## PH3 adsorbed on a hydroxylated MgO(111) surface with a bridging OH density of 13.1 nm⁻², adsorbed without dissociation, 1.09/nm²
r²SCAN+rVV10 results
min. nonbonded d(P···H), P in adsorbate, H in surface: 2.73 Å
largest Δr(P–H) upon adsorption: 0.002 Å